Computed values

dielectric-dependent PBE0 run on amorphous Al2Si2O7 on Ge (remark: a learned potential made the glass; this method failed its lab check) finished: computed energy gap of the insulator = 8.554 eV
dielectric-dependent PBE0 run on amorphous ZrO2 on GaN (remark: a learned potential made the glass) finished: computed energy gap of the insulator = 5.447 eV
dielectric-dependent PBE0 run on GaN–a-Al0.6Ta0.4O1.38N0.35 interface (remark: a learned potential made the glass) finished: computed energy gap of the insulator = 4.831 eV
dielectric-dependent PBE0 run on amorphous Al0.6Dy0.4O1.5 on GaN (remark: a learned potential made the glass; 4f levels left out) finished: computed energy gap of the insulator = 6.526 eV
dielectric-dependent PBE0 run on amorphous B0.7Sc0.3O1.5 on AlGaAs2 (remark: a learned potential made the glass; this method failed its lab check) finished: computed energy gap of the insulator = 8.234 eV
dielectric-dependent PBE0 run on amorphous Ti0.7Al0.3O1.13N0.48 on GaN (remark: a learned potential made the glass) finished: computed energy gap of the insulator = 3.465 eV
dielectric-dependent PBE0 run on 4H-SiC–a-Ga0.6Hf0.4O1.7 interface (remark: a learned potential made the glass) finished: computed energy gap of the insulator = 5.329 eV
dielectric-dependent PBE0 run on Si–a-Ga2Si2O7 interface (remark: a learned potential made the glass; this method failed its lab check) finished: computed energy gap of the insulator = 6.837 eV
dielectric-dependent PBE0 run on amorphous Ta0.7Y0.3O2.2 on SiGe (remark: a learned potential made the glass; this method failed its lab check) finished: computed energy gap of the insulator = 5.855 eV
dielectric-dependent PBE0 run on 4H-SiC–a-Ca0.6Hf0.4O1.4 interface (remark: a learned potential made the glass) finished: computed energy gap of the insulator = 5.956 eV
dielectric-dependent PBE0 run on amorphous Al1O1.29N0.14 on 3C-SiC (remark: a learned potential made the glass; this method failed its lab check) finished: computed energy gap of the insulator = 6.480 eV
dielectric-dependent PBE0 run on Si–a-Zr0.7Ti0.3O2 interface (remark: a learned potential made the glass; this method failed its lab check) finished: computed energy gap of the insulator = 4.975 eV
dielectric-dependent PBE0 run on InAlAs2–a-Mg0.7Si0.3O0.95N0.24 interface (remark: a learned potential made the glass; this method failed its lab check) finished: computed energy gap of the insulator = 5.379 eV
dielectric-dependent PBE0 run on 4H-SiC–a-Zr0.6Tm0.4O1.8 interface (remark: a learned potential made the glass; 4f levels left out) finished: computed energy gap of the insulator = 5.937 eV
dielectric-dependent PBE0 run on amorphous B0.7Y0.3O1.5 on 4H-SiC (remark: a learned potential made the glass) finished: computed energy gap of the insulator = 8.101 eV
dielectric-dependent PBE0 run on amorphous P0.8Dy0.2O1.67N0.42 on GaN (remark: a learned potential made the glass; 4f levels left out) finished: computed energy gap of the insulator = 8.069 eV
dielectric-dependent PBE0 run on amorphous Ti0.8Nb0.2O2.1 on SiGe3 (remark: a learned potential made the glass; this method failed its lab check) finished: computed energy gap of the insulator = 4.671 eV
dielectric-dependent PBE0 run on Si–a-Sc2O3 interface (remark: a learned potential made the glass; this method failed its lab check) finished: computed energy gap of the insulator = 5.777 eV
dielectric-dependent PBE0 run on amorphous Zr0.6Si0.4O1.71N0.19 on GaN (remark: a learned potential made the glass) finished: computed energy gap of the insulator = 6.046 eV
dielectric-dependent PBE0 run on amorphous Hf0.6Sc0.4O1.54N0.17 on GaN (remark: a learned potential made the glass) finished: computed energy gap of the insulator = 5.082 eV
dielectric-dependent PBE0 run on amorphous Ta0.6Nb0.4O1.52N0.65 on GaN (remark: a learned potential made the glass) finished: computed energy gap of the insulator = 3.501 eV
dielectric-dependent PBE0 run on SiGe–a-La0.9Ti0.1O1.55 interface (remark: a learned potential made the glass; this method failed its lab check) finished: computed energy gap of the insulator = 5.113 eV
dielectric-dependent PBE0 run on GaAs–a-Dy0.7Ta0.3O1.54N0.17 interface (remark: a learned potential made the glass; this method failed its lab check; 4f levels left out) finished: computed energy gap of the insulator = 5.295 eV
dielectric-dependent PBE0 run on GaN–a-Hf0.7Sc0.3O1.85 interface (remark: a learned potential made the glass) finished: computed energy gap of the insulator = 6.205 eV
dielectric-dependent PBE0 run on In2AsP–a-Hf0.5La0.5O1.27N0.32 interface (remark: a learned potential made the glass; this method failed its lab check) finished: computed energy gap of the insulator = 4.425 eV
dielectric-dependent PBE0 run on GaN–a-B0.9Al0.1O1.29N0.14 interface (remark: a learned potential made the glass) finished: computed energy gap of the insulator = 8.940 eV
dielectric-dependent PBE0 run on GaN–a-Ta0.8Hf0.2O2.06N0.23 interface (remark: a learned potential made the glass) finished: computed energy gap of the insulator = 5.061 eV
dielectric-dependent PBE0 run on Si–a-ZrO1.45N0.36 interface (remark: a learned potential made the glass; this method failed its lab check) finished: computed energy gap of the insulator = 4.139 eV
dielectric-dependent PBE0 run on 1L WSe2–a-Y2Zr2O7 interface (remark: a learned potential made the glass; this method failed its lab check) finished: computed energy gap of the insulator = 5.727 eV
dielectric-dependent PBE0 run on Ge–a-Ti0.7Si0.3O1.22N0.52 interface (remark: a learned potential made the glass; this method failed its lab check) finished: computed energy gap of the insulator = 3.910 eV
dielectric-dependent PBE0 run on amorphous Sc0.7Si0.3O1.65 on Si (remark: a learned potential made the glass; this method failed its lab check) finished: computed energy gap of the insulator = 6.839 eV
dielectric-dependent PBE0 run on InAlAs2–a-Si0.7Y0.3O1.85 interface (remark: a learned potential made the glass; this method failed its lab check) finished: computed energy gap of the insulator = 7.811 eV